First-principles data

Ba3HfTi2O9 (Pmm2), -1.6% uniaxial strain along [010] by DFT (PBEsol) (remark: doubtful) → hole effective mass mh* harmonically averaged over directions 1.221 m0